Calculated properties

- α-aluminum oxide (R-3c, #167), H_i-Cl_O associate, charge +1, spin 1/2, about C1 symmetry, nucleus: O with 4 Al at 1.78 to 1.97 Å, 2.09 Å from the atom with the most spin: r²SCAN on HSE06 geometries (remark: this charge is never the stable one; in a test radical the isotropic part was over 25% off the all-electron value) isotropic ¹⁷O hyperfine coupling a -33.6 MHz, axial ¹⁷O hyperfine coupling b (A∥ = a + 2b) -9.67 MHz
- sinoite (disilicon dinitride oxide), H_i-P_Si associate, charge +1, spin 1/2, about C1 symmetry, nucleus: O with 1 P at 1.55 Å and 1 Si at 1.68 Å, 2.4 Å from the atom with the most spin: PBEsol on HSE06 geometries (remark: this charge is never the stable one) isotropic ¹⁷O hyperfine coupling a -15.7 MHz, axial ¹⁷O hyperfine coupling b (A∥ = a + 2b) -4.12 MHz, quadrupole coupling eQVzz/h of ¹⁷O -7.26 MHz, net spin on the atom (in its Voronoi cell) 0.026 electrons
- InGaZnO4 (IGZO) (P2/m, #10), point defect Zn_Ga, Ga and Zn ordered in rows, charge 0, spin 1/2, about Cs symmetry, nucleus: O with 1 Ga at 1.94 Å and 2 Zn at 2.07 Å, with the most spin: HSE06 isotropic ¹⁷O hyperfine coupling a -53.1 MHz, axial ¹⁷O hyperfine coupling b (A∥ = a + 2b) -120 MHz, quadrupole coupling eQVzz/h of ¹⁷O -12.3 MHz, field-gradient asymmetry η 0.20, net spin on the atom (in its Voronoi cell) 0.782 electrons, net s spin on the atom (in its PAW sphere) 0.012 electrons
- wurtzite zinc oxide, v_Zn-Ga_Zn associate, charge +1, spin 1, about Cs symmetry, nucleus: O with 3 Zn at 1.89 to 1.91 Å, 3.49 Å from the atom with the most spin: PBEsol on HSE06 geometries isotropic ¹⁷O hyperfine coupling a -4.00 MHz, axial ¹⁷O hyperfine coupling b (A∥ = a + 2b) -8.22 MHz, quadrupole coupling eQVzz/h of ¹⁷O 1.75 MHz, net spin on the atom (in its Voronoi cell) 0.119 electrons
- monoclinic HfO2 (P21/c), In on Hf's site, charge +1, spin 1, about C1 symmetry, nucleus: O with 3 Hf at 2.04 to 2.16 Å, 2.65 Å from the atom with the most spin: DD-PBE0 on HSE06 geometries (remark: a lower, rearranged state exists) isotropic ¹⁷O hyperfine coupling a -6.63 MHz, axial ¹⁷O hyperfine coupling b (A∥ = a + 2b) -7.85 MHz, quadrupole coupling eQVzz/h of ¹⁷O -1.70 MHz, net spin on the atom (in its Voronoi cell) 0.091 electrons
- α-quartz SiO2 (P3221), Ge on Si's site next to Ge on Si's site, charge -1, spin 1/2, about C1 symmetry, nucleus: O with 1 Si at 1.59 Å and 1 Ge at 1.79 Å, 1.79 Å from the atom with the most spin: PBEsol on HSE06 geometries (remark: this charge is never the stable one) isotropic ¹⁷O hyperfine coupling a -36.1 MHz, axial ¹⁷O hyperfine coupling b (A∥ = a + 2b) -4.32 MHz, quadrupole coupling eQVzz/h of ¹⁷O -5.53 MHz, net spin on the atom (in its Voronoi cell) 0.028 electrons
- HfSiO4 (hafnium silicate) (I41/amd, #141), point defect v_Si, charge 0, spin 1, about C1 symmetry, nucleus: O with 1 O at 1.21 Å and 2 Hf at 2.39 to 2.64 Å, 1.21 Å from the atom with the most spin: HSE06 (remark: a lower, rearranged state exists; the state is in doubt) isotropic ¹⁷O hyperfine coupling a -32.2 MHz, axial ¹⁷O hyperfine coupling b (A∥ = a + 2b) 35.5 MHz, quadrupole coupling eQVzz/h of ¹⁷O -10.6 MHz, field-gradient asymmetry η 0.24, net spin on the atom (in its Voronoi cell) 0.765 electrons, net s spin on the atom (in its PAW sphere) 0.012 electrons
- ordered Hf0.5Zr0.5O2 (Pc, #7), v_O-N_O associate, polar orthorhombic phase, Hf and Zr in alternate (001) planes, charge 0, spin 1/2, on the O site with 1 Hf and 2 Zr at a mean 2.11 Å and the O site with 2 Hf and 2 Zr at a mean 2.19 Å, about C1 symmetry, nucleus: O with 2 Zr at 2.14 to 2.16 Å and 2 Hf at 2.14 to 2.28 Å, 2.16 Å from the atom with the most spin: PBEsol on HSE06 geometries isotropic ¹⁷O hyperfine coupling a -14.3 MHz, axial ¹⁷O hyperfine coupling b (A∥ = a + 2b) -2.00 MHz, quadrupole coupling eQVzz/h of ¹⁷O -1.13 MHz, net spin on the atom (in its Voronoi cell) 0.015 electrons
- monoclinic ZrO2 (P21/c), Ti on Zr's site, charge -2, spin 1, about C1 symmetry, nucleus: O with 3 Zr at 2.12 to 2.18 Å and 1 Ti at 2.35 Å, 2.35 Å from the atom with the most spin: DD-PBE0 on HSE06 geometries isotropic ¹⁷O hyperfine coupling a 0.77 MHz, axial ¹⁷O hyperfine coupling b (A∥ = a + 2b) 0.74 MHz, quadrupole coupling eQVzz/h of ¹⁷O 0.76 MHz, net spin on the atom (in its Voronoi cell) 0.032 electrons
- argutite (germania), point defect v_Ge, charge 0, spin 1, about Cs symmetry, nucleus: O with 1 O at 1.23 Å and 2 Ge at 2.13 to 2.17 Å, 1.23 Å from the atom with the most spin: r²SCAN on HSE06 geometries (remark: a lower, rearranged state exists; the state is in doubt; the ground state is unsure; in a test radical the isotropic part was over 25% off the all-electron value) isotropic ¹⁷O hyperfine coupling a -28.6 MHz, axial ¹⁷O hyperfine coupling b (A∥ = a + 2b) 22.1 MHz
- 4H-silicon carbide, O_C-B_C associate, 4H polytype, charge 0, spin 1/2, on the hexagonal site of C and the quasi-cubic site of C, about Cs symmetry, nucleus: O with 3 Si at 1.81 to 1.88 Å, part of the defect, 2.63 Å from the atom with the most spin: DD-PBE0 on HSE06 geometries isotropic ¹⁷O hyperfine coupling a -169 MHz, axial ¹⁷O hyperfine coupling b (A∥ = a + 2b) -9.71 MHz, quadrupole coupling eQVzz/h of ¹⁷O 6.17 MHz, net spin on the atom (in its Voronoi cell) 0.107 electrons
- anatase (titanium dioxide), point defect Fe_Ti, charge +2, spin 2, about Cs symmetry, nucleus: O with 1 Fe at 1.78 Å and 2 Ti at 2.03 to 2.06 Å, 1.78 Å from the atom with the most spin: r²SCAN on HSE06 geometries (remark: a lower, rearranged state exists; in a test radical the isotropic part was over 25% off the all-electron value) isotropic ¹⁷O hyperfine coupling a -3.80 MHz, axial ¹⁷O hyperfine coupling b (A∥ = a + 2b) 5.03 MHz
- A-lanthana, point defect v_O, charge +1, spin 1/2, on the O site with 6 La at a mean 2.73 Å, about D3d symmetry, nucleus: O with 4 La at 2.37 to 2.40 Å, 2.4 Å from the atom with the most spin, mean of 6 alike: DD-PBE0 on HSE06 geometries isotropic ¹⁷O hyperfine coupling a -1.19 MHz, axial ¹⁷O hyperfine coupling b (A∥ = a + 2b) -0.28 MHz, quadrupole coupling eQVzz/h of ¹⁷O -0.44 MHz, net spin on the atom (in its Voronoi cell) 0.002 electrons